Simulation summary

| formula | symmetry | system | method | result |
|---|---|---|---|---|
| eta-Sn₄Au | Ccce, No. 68 | under uniaxial strain of -0.8% in the [001] direction | DFT-r2SCAN | maximum first-shell bond length around gold 2.897 Å; average transverse strain 0.256 % |
| AuPtAg₁₀ | Fmmm, No. 69 | (100)-plane biaxial strain: +1.5% | DFT-r2SCAN | maximum first-shell bond length around gold 2.938 Å; strain perpendicular to the (100) plane -1.320 % |
| CuAuRb₂Se₂ | C2/m, No. 12 | under uniaxial strain of -1% in the [100] direction | DFT-r2SCAN | maximum first-shell bond length around gold 2.637 Å; average transverse strain 0.319 % |
| AuCs₂As | Cmcm, No. 63 | (001)-plane biaxial strain: -0.75% | DFT-r2SCAN | maximum first-shell bond length around gold 2.500 Å; strain perpendicular to the (001) plane 0.821 % |